Computed values

Compound	Case	Functional	Remark	a-axis Born effective charge averaged over the O atoms [e]	Mean Born effective charge Z*_bb of O [e]	Average c-axis Born charge of oxygen [e]
perovskite (BaTiO3)_8 containing 3 Ba-site La and 3 Ti-site Al	unstressed Cm phase, single quasi-random configuration, pseudocubic frame with a ≤ b ≤ c	PBEsol on r2SCAN+rVV10 geometries	not checked against measurements	-2.89	-2.95	-2.95
Ti-site co-substituted CaTiO3 perovskite (1 In + 1 Nb, 8-f.u. cell)	lowest-energy config. found, stress = 0, SG P1, pseudocubic a ≤ b ≤ c	PBEsol on r2SCAN+rVV10 geometries	not checked against measurements	-2.93	-2.90	-2.87
perovskite (BaTiO3)_8 containing 4 Ba-site La and 4 Ti-site Ga	single SQS, fully relaxed, space group Cc, pseudocubic a ≤ b ≤ c	PBEsol on r2SCAN+rVV10 geometries	not checked against measurements	-2.85	-2.85	-2.86
rock-salt CaO supercell with 1 of its 16 Ca atoms replaced by Ba	space group Im-3m, no applied stress, a ≤ b ≤ c in the pseudocubic setting	PBEsol on r2SCAN+rVV10 geometries	not checked against measurements	-2.39	-2.39	-2.39